ZnO (space group P63mc) doped with 1.2×10²¹ cm⁻³ Sc (2.78% of the Zn sublattice), neutral dopants in a periodic supercell, undoped r2SCAN lattice parameters, without SOC
functional: LAK on r²SCAN geometries
remark: not checked against measurements
rigid-band EF − E_CBM of the pure host at equal electron concentration: 1.181 eV
density of states at EF with the host bands unperturbed and EF shifted to give the same electron concentration: 2e+21 per eV per cm³